Simulation summary

HSE06 with spin–orbit coupling predicts that holes in Sr(AsF6)F (space group P-1) has a thermopower at 600 K for a doping level of 1e+18 cm⁻³ of 736 μV/K, a thermopower at 600 K for a doping level of 1e+19 cm⁻³ of 537 μV/K, a thermopower at 600 K for a doping level of 1e+20 cm⁻³ of 338 μV/K and a thermopower at 600 K for a doping level of 1e+21 cm⁻³ of 136 μV/K.
r²SCAN with spin–orbit coupling gives holes in α-lanthanum(III) sulfide (remark: The undoped crystal's own electrons and holes change the coefficient by 10 μV/K or more up to 10¹⁸ per cm³ at 900 K, and the second set's often at heavier doping and lower temperature too. Those values hang on the gap, and on giving electrons and holes the same relaxation time. r2SCAN usually makes a gap too narrow. HSE06 gives these bands a gap of 1.68 eV) a thermopower at 600 K for a doping level of 1e+18 cm⁻³ of 716 μV/K, a thermopower at 600 K for a doping level of 1e+19 cm⁻³ of 518 μV/K, a thermopower at 600 K for a doping level of 1e+20 cm⁻³ of 324 μV/K and a thermopower at 600 K for a doping level of 1e+21 cm⁻³ of 145 μV/K.
r²SCAN with spin–orbit coupling predicts that holes in BaSrAs₆ (space group Cm, No. 8) (remark: The undoped crystal's own electrons and holes change the coefficient by 10 μV/K or more up to 10²⁰ per cm³ at 300 K, up to 10²⁰ at 600 K and up to 10²⁰ at 900 K, and the second set's often at heavier doping and lower temperature too. Those values, of which some even have their sign reversed, hang on the overlap, and on giving electrons and holes the same relaxation time. r2SCAN can close a real gap. HSE06 gives these bands a gap of 0.03 eV) has a thermopower at 600 K for a doping level of 1e+18 cm⁻³ of 3 μV/K, a thermopower at 600 K for a doping level of 1e+19 cm⁻³ of 6 μV/K, a thermopower at 600 K for a doping level of 1e+20 cm⁻³ of 27 μV/K and a thermopower at 600 K for a doping level of 1e+21 cm⁻³ of 22 μV/K.
r²SCAN with spin–orbit coupling predicts that electrons in the conduction band of Cu₂HgSiSe₄ (space group I4̄2m, No. 121) (remark: The undoped crystal's own electrons and holes change the coefficient by 10 μV/K or more up to 10¹⁸ per cm³ at 600 K and up to 10¹⁹ at 900 K, and the second set's often at heavier doping and lower temperature too. Those values hang on the gap, and on giving electrons and holes the same relaxation time. r2SCAN usually makes a gap too narrow. HSE06 gives these bands a gap of 0.88 eV) has a thermopower at 600 K for a doping level of 1e+18 cm⁻³ of -147 μV/K, a thermopower at 600 K for a doping level of 1e+19 cm⁻³ of -124 μV/K and a thermopower at 600 K for a doping level of 1e+20 cm⁻³ of -98 μV/K.
HSE06 hybrid DFT predicts that holes in samarium(III) fluoride (SmF₃) (space group Pnma, No. 62) (remark: The holes are so heavy that they may hop rather than move in bands, which the calculation assumes) has a thermopower at 600 K for a doping level of 1e+18 cm⁻³ of 900 μV/K, a thermopower at 600 K for a doping level of 1e+19 cm⁻³ of 702 μV/K, a thermopower at 600 K for a doping level of 1e+20 cm⁻³ of 503 μV/K and a thermopower at 600 K for a doping level of 1e+21 cm⁻³ of 306 μV/K.
r²SCAN with spin–orbit coupling gives holes in MoO₂Cl₂·H₂O (space group Pmn2₁, No. 31) a thermopower at 600 K for a doping level of 1e+18 cm⁻³ of 844 μV/K, a thermopower at 600 K for a doping level of 1e+19 cm⁻³ of 646 μV/K, a thermopower at 600 K for a doping level of 1e+20 cm⁻³ of 448 μV/K and a thermopower at 600 K for a doping level of 1e+21 cm⁻³ of 252 μV/K.
r²SCAN with spin–orbit coupling gives electrons in the conduction band of BiSiSe₃ (space group R3̄, No. 148) (remark: The undoped crystal's own electrons and holes change the coefficient by 10 μV/K or more up to 10¹⁸ per cm³ at 600 K and up to 10¹⁹ at 900 K, and the second set's often at heavier doping and lower temperature too. Those values hang on the gap, and on giving electrons and holes the same relaxation time. r2SCAN usually makes a gap too narrow. HSE06 gives these bands a gap of 0.72 eV) a thermopower at 600 K for a doping level of 1e+18 cm⁻³ of -430 μV/K, a thermopower at 600 K for a doping level of 1e+19 cm⁻³ of -254 μV/K, a thermopower at 600 K for a doping level of 1e+20 cm⁻³ of -124 μV/K and a thermopower at 600 K for a doping level of 1e+21 cm⁻³ of -73 μV/K.
HSE06 with spin–orbit coupling predicts that electrons in the conduction band of yttrium diselenide (YSe₂) (space group P2₁/c, No. 14) has a thermopower at 600 K for a doping level of 1e+18 cm⁻³ of -325 μV/K, a thermopower at 600 K for a doping level of 1e+19 cm⁻³ of -269 μV/K and a thermopower at 600 K for a doping level of 1e+20 cm⁻³ of -97 μV/K.